Calculated properties

| crystal | symmetry | case | theory | W–H–W valence angle [°] |
|---|---|---|---|---|
| 2H-WSe2 | P63/mmc | vacancy of W next to interstitial H, 2H polytype, at the measured lattice, charge -2, Cs but nearly C2v symmetry, atom: the defect's H, with 2 W as neighbours | DFT (r2SCAN) | 118 |